1. Ge7Se6Te (C2/m): DFT-PBEsol formation energy per atom -0.2 eV per atom
2. Mg4SSeTe2 (P3m1): revPBE volume 30 Å3/atom
3. AlPO4 tridymite (P63mc): PBE+D4 conduction-band effective mass 0.63 m_0
4. Pb2ZrO6 (C222): MACE-MPA-0 (machine-learned potential) (remark: without LO-TO splitting) ω_max(Γ) 768 cm⁻¹
5. LaRu2BiO6 (R32): DFT-HSE06 maximum local spin moment 0.793 μ_B
6. Cd4MgO5 (Cm), under uniaxial strain of +2% in the [010] direction: HSE03 theoretical VBM–CBM gap 1.3 eV
7. NbMoGe2Si2 (F222): DFT-r2SCAN cell length a 4.786 angstrom, lattice constant b 8.629 angstrom, lattice constant c 8.673 angstrom, calculated density 7.237 g/cm3, average nearest-neighbour interatomic distance 2.558 angstrom, d_min(Si–first shell) 2.535 angstrom
8. CaH2GeO4 (I-42d): DFT-PBEsol volume 10 Å3/atom
9. Al2GaIn4P7 (R3m): SevenNet-0+D3(BJ) (machine-learned potential) frequency of the lowest Γ-point optical mode (negative values denote imaginary frequencies) 30.42 cm⁻¹
10. HgZn3S4 (Pm), at 1.5 GPa: DFT-PBEsol (remark: doubtful) ε(0) 11
11. GdRh3B (Pm-3m), -1.2% uniaxial strain along [001]: DFT-PBEsol density of states N(E) averaged over approximately EF ± 0.2 eV 0.685 states/eV per atom, spin polarization near the Fermi level 0.09 %, maximum local spin moment 6.806 μ_B, strain energy Es 2.130 meV/atom, applied uniaxial stress (σ > 0 for tension) -3.887 GPa
12. Zn2Cd2S3Se (P3m1): DFT-PBEsol hole conductivity effective mass (directional harmonic mean) 0.318 m_0, G_VRH 22.58 GPa, E_VRH 60.70 GPa, elastic constant C11 94.59 GPa, elastic constant C12 50.76 GPa
13. SnHf2SiO8 (I-4m2), under biaxial strain of +3% in the (001) plane: SevenNet-l3i5 (machine-learned potential) volume 13 Å3/atom
14. ScGaO3 (R3): PW91 theoretical minimum direct energy gap 4.137 eV
15. CoCrBr4 (Cmmm), at 6 gigapascals: DFT-r2SCAN net spin moment 0.2 Bohr magnetons per atom
16. WReS4, sheet, +0.5% biaxial strain in its plane: MS2 density of states N(E) averaged over approximately EF ± 0.2 eV 0.477 states/eV per atom
17. Ti2PbSrO6 (I4mm), constrained to the BaSrTi2O6 lattice: DFT-PBEsol theoretical VBM–CBM gap 2.0 eV; vs experimental value: Pb0.5Sr0.5TiO3 (alloy): optical gap = 3.55 eV (film)
18. SnCSi (Cm): DFT-r2SCAN (remark: doubtful: it includes the strain energy of another functional's geometry) formation energy per atom 0.4 eV per atom
19. Hf2ZrSi3N8 (P1), +2% biaxial strain in the (010) plane: DFT-PBEsol cell length a 5.837 angstrom, lattice constant b 5.689 angstrom, lattice constant c 5.866 angstrom, calculated density 6.467 g/cm3, average nearest-neighbour interatomic distance 1.808 angstrom, d_min(Zr–first shell) 1.968 angstrom
20. Al2Ga3Cr (R-3c): DFT-PBE volume 15 Å3/atom
21. MoW5TiTa (R3m): PET-OMat-S (machine-learned potential) frequency of the lowest Γ-point optical mode (negative values denote imaginary frequencies) 114.5 cm⁻¹
22. Ge7Si5 (P3m1): DFT-r2SCAN conduction-band effective mass 0.29 m_0
23. ZrS2 (Pca21): PET-OMAD-S (machine-learned potential) G_VRH 40.05 GPa, E_VRH 104.9 GPa, energy per atom referenced to the Fm-3m structure -161.6 meV/atom, Hill-averaged Poisson ratio 0.310, isotropic aggregate VP 5.735 km/s, polycrystalline shear wave velocity 3.011 km/s
24. AlBiS3 (R3c): DFT (LDA) volume 20 Å3/atom
25. Ni (Fm-3m), -1.5% biaxial strain in the (001) plane: WC density of states N(E) averaged over approximately EF ± 0.2 eV 1.678 states/eV per atom, ⟨vF⟩ 2.822 10⁵ m/s, spin polarization near the Fermi level -79.29 %, maximum local spin moment 0.680 μ_B; vs experimental value: unstrained Ni (fcc, Fm-3m): ordered moment = 0.6 μB (for Ni, 0 K, neutron diffraction)
26. cubic Laves phase Pd2Ca, at 1.5 gigapascals: DFT-r2SCAN (remark: without LO-TO splitting) ω_max(Γ) 258 cm⁻¹
27. GeSi2 (Cm), under biaxial strain of -0.75% in the (001) plane: DFT-PBEsol strain energy Es 1.272 meV/atom, ⟨σ∥⟩ (tension positive) -1.270 GPa
28. CdSnSbBi (R3m): PET-OMAD-S (machine-learned potential) elastic constant C44 5.63 GPa, Hill-averaged Poisson ratio 0.378, isotropic aggregate VP 2.751 km/s, polycrystalline shear wave velocity 1.220 km/s, Debye temperature derived from elastic moduli 124.6 K
29. HgMn2S3 (P3m1): DFT-PBE density of states N(E) averaged over approximately EF ± 0.4 eV 0.247 states/eV per atom, spin polarization near the Fermi level -15.98 %, maximum local spin moment 4.312 μ_B
30. V2Hf2CN3 (C2/m), (100) biaxial strain, ε∥ = +3%, ε⊥ = 0: MACE-MPA-0 (machine-learned potential) strain energy Es 29.08 meV/atom, ⟨σ∥⟩ (tension positive) 13.79 GPa
31. elpasolite Cs2NaYBr6 (Fm-3m): DFT-HSE06 theoretical VBM–CBM gap 5.5 eV
32. PdCo3 (C2/m), ferromagnetic configuration: DFT-PBE theoretical VBM–CBM gap 0.0 eV